Simulation summary

[HLE17] NaHgPS4(100) slab (space group I-4), 15.9 Å film (remark: doubtful: the cells may differ in a second way, such as a distortion that only some of them made, so their differences needn't come from the stated change): ionisation energy = 7.1 eV